Computed values

Compound	Symmetry	Case	Method	Remark	Result
MgPd₂Al₂	P1̄, #2	-	r2SCAN	-	density of states within about 0.4 eV of the Fermi level 0.345 states/eV per atom
NiCu₃	I4/mmm, #139	neutral hydrogen interstitial, 32-atom cell	r2SCAN	-	density of states within about 0.4 eV of the Fermi level 0.504 states/eV per atom
Sr₂Rh₃Pt	R3̄m, #166	-	r2SCAN	-	density of states within about 0.4 eV of the Fermi level 0.827 states/eV per atom
ZrAg₅	P4/mmm, #123	copper-on-silver substitution (site 3 of 3), 1 in 20	r2SCAN	-	density of states within about 0.4 eV of the Fermi level 0.484 states/eV per atom
Fe2Pt9Zn	P4/mmm	-	r2SCAN+rVV10	-	density of states within about 0.4 eV of the Fermi level 0.679 states/eV per atom; spin polarisation near the Fermi level -3.14 %; largest spin moment on one atom 3.588 μB
Ru₂IrCo	P6̄m2, #187	-	HSE03	-	density of states within about 0.4 eV of the Fermi level 0.748 states/eV per atom; largest spin moment on one atom 2.173 μB
TiMnPd₆	P4/mmm, #123	neutral titanium-site vacancy, 32-atom cell	PBEsol	-	density of states within about 0.4 eV of the Fermi level 0.871 states/eV per atom; spin polarisation near the Fermi level 8.54 %; net spin moment of the cell 16.59 μB; largest spin moment on one atom 3.837 μB
Ta₄CN	C2/m, #12	-	HSE06	-	density of states within about 0.4 eV of the Fermi level 0.317 states/eV per atom
TiMo₃C₂N₂	P3m1, #156	-	HLE17	-	density of states within about 0.4 eV of the Fermi level 0.342 states/eV per atom; spin polarisation near the Fermi level -0.07 %; largest spin moment on one atom 0.763 μB
SrPd2Bi	R-3m	P substituting for Bi, 1 in 8	WC	doubtful	density of states within about 0.4 eV of the Fermi level 0.467 states/eV per atom
TiTa₂VC₃	R3m, #160	silicon-on-carbon substitution (next to 3 Ta and 3 V), 1 in 12	r2SCAN+rVV10	doubtful: the average over energy may be far from the value at the Fermi level itself, and can even change the other way	density of states within about 0.4 eV of the Fermi level 0.516 states/eV per atom
WMoS₂Te₂	P2₁/m, #11	antimony-on-molybdenum substitution, 1 in 4	LDA	-	density of states within about 0.4 eV of the Fermi level 0.401 states/eV per atom
LaCoZn	P31m	-	HSE06	-	density of states within about 0.4 eV of the Fermi level 0.514 states/eV per atom
2H-niobium diselenide	-	hafnium-on-niobium substitution, 1 in 8	HSE06+D3(BJ)	doubtful: the cells may differ in a second way, such as a distortion that only some of them made, so their differences needn't come from the stated change	density of states within about 0.4 eV of the Fermi level 0.430 states/eV per atom
CoPt4Ni3Si8	Pm	neutral Co-on-Pt antisite (site 4 of 4), 32-atom cell	HSE06	-	density of states within about 0.4 eV of the Fermi level 0.196 states/eV per atom
titanium monoxide	P6̄2m, #189	cobalt-on-titanium substitution (6-fold site), 1 in 18	HSE06	doubtful: the cell isn't fully relaxed	density of states within about 0.4 eV of the Fermi level 0.109 states/eV per atom; spin polarisation near the Fermi level 3.42 %; net spin moment of the cell 3.008 μB; largest spin moment on one atom 1.871 μB
SrLa₅Ag₆	Cmmm, #65	-	SOGGA	-	density of states within about 0.4 eV of the Fermi level 0.997 states/eV per atom
Sc₄BiAs₂	P2₁/m, #11	neutral bismuth-site vacancy, 28-atom cell	v2-sregTM	-	density of states within about 0.4 eV of the Fermi level 0.720 states/eV per atom
Ta₄W₂Mo₃	P3̄m1, #164	-	HSE06	-	density of states within about 0.4 eV of the Fermi level 0.524 states/eV per atom
B2 PdAl	Pm-3m	Na substituting for Pd, 1 in 16	HSE06	-	density of states within about 0.4 eV of the Fermi level 0.274 states/eV per atom
HfMoCr4	F-43m	neutral Hf vacancy, 24-atom cell	r2SCAN	-	density of states within about 0.4 eV of the Fermi level 0.744 states/eV per atom
Sr2Cu4ZnSi3	P-4m2	-	SG4	-	density of states within about 0.4 eV of the Fermi level 0.425 states/eV per atom
TaRh₂Ni	P4/mmm, #123	neutral rhodium on the tantalum site, 32-atom cell	PBEsol	-	density of states within about 0.4 eV of the Fermi level 0.880 states/eV per atom; spin polarisation near the Fermi level -8.50 %; net spin moment of the cell 5.497 μB; largest spin moment on one atom 0.782 μB
Sc2Pd4ZnIn	R-3m	Sn substituting for In, 1 in 4	r2SCAN	-	density of states within about 0.4 eV of the Fermi level 0.484 states/eV per atom